Within SevenNet-l3i5 (machine-learned potential), the (110) surface plane of Ti$_3$GeC [Cmcm, no. 63] (slab thickness = 12.1 Å) is found to have a surface energy of 1.96 J m-2.
The (101) surface plane of HfTi$_2$Si$_2$ [P4/mbm, no. 127] (slab thickness = 9.0 Å) was studied in PET-OMat-S (machine-learned potential), where its surface energy equals 2.26 J m-2.
The (110) surface of Ca2Ti3O8 [C2/m] (10.4 Å film) was studied in r2SCAN, where its surface energy equals 0.96 J m-2.
The (001) surface of CaPd4Ge2 [P42/mnm] (5.8 Å film) was studied in PET-OMat-S (machine-learned potential), where its surface energy equals 1.17 J m-2.
Within SevenNet-l3i5 (machine-learned potential), the (11-20) surface of KRhTe2 [R3m] (10.2 Å film) is found to have a surface energy of 0.35 J m-2.
The (100) surface of Ag2CuPS4 [I-4] (8.3 Å film) was studied in PET-OMAD-S+D3(BJ) (machine-learned potential), where its surface energy equals 0.83 J m-2.
The (110) surface plane of MoFe$_2$Pt$_3$ [P4/mmm, no. 123] (slab thickness = 3.8 Å) was studied in PBEsol+SOC, where its surface energy equals 2.54 J m-2.
Within HSE06, the (110) surface plane of InTaO$_3$ [C2/m, no. 12] (slab thickness = 12.5 Å) (remark: doubtful: it includes the strain energy of another functional's geometry) is found to have a surface energy of 0.47 J m-2.
The (11$\bar{2}$0) surface plane of AgCu$_4$Al$_3$ [P3m1, no. 156] (slab thickness = 6.8 Å) was studied in EAM (force field), where its surface energy equals 1.33 J m-2.
The (100) surface plane of Sc$_2$Cu$_2$Sn [P4/mbm, no. 127] (slab thickness = 10.6 Å) was studied in HSE06 (remark: doubtful: it includes the strain energy of another functional's geometry), where its surface energy equals 1.47 J m-2.
The (100) surface of Al2O3 [Cmc21] (14.6 Å film) was studied in optB88-vdW (remark: doubtful: it includes the strain energy of another functional's geometry), where its surface energy equals 2.26 J m-2. As measured, Al2O3 (phase not stated) has a mean surface energy of 0.905 J/m² (face).
The (010) surface plane of FrCuAs [C2/m, no. 12] (slab thickness = 8.3 Å) was studied in PBEsol, where its surface energy equals 0.66 J m-2.
The (110) surface of Ti4Ru5Ge [P4/mmm] (8.6 Å film) was studied in PBEsol, where its surface energy equals 2.47 J m-2.
The (001) surface plane of Au$_5$Zn$_2$Al$_2$ [C2/m, no. 12] (slab thickness = 15.5 Å) was studied in HSE06 (remark: doubtful: it includes the strain energy of another functional's geometry), where its surface energy equals 0.68 J m-2.
The (110) surface plane of CuAl$_4$ [I4/mmm, no. 139] (slab thickness = 8.0 Å) was studied in LDA (remark: doubtful: it includes the strain energy of another functional's geometry), where its surface energy equals 1.19 J m-2.
Within LDA, the (110) surface plane of Hf$_2$ZrC$_3$ [I4/mmm, no. 139] (slab thickness = 4.6 Å) (remark: doubtful: it includes the strain energy of another functional's geometry) is found to have a surface energy of 2.27 J m-2.